Computed values

tetragonal LiTlCaF6 (No. 102)
functional: HSE06
theoretical bandgap energy: 5.6 eV